DFT results

[r2SCAN molecular dynamics] chlorinated α-Al2O3(0001), with 5.1 terminal Cl and 5.1 bridging OH per nm², recoil ejection of AlCl from the surface, kick along the outward normal to the group fragment of 1 Al and 1 Cl as a whole, which has 3 Al-O bonds to the surface and whose Al lies 2.09 Å below the highest atom, 1.37 nm² cell at 0 K, one trajectory after a recoil of 20.64 eV: force pulling the fragment of 1 Al and 1 Cl back (at 65.26 fs) = 0.29 eV/Å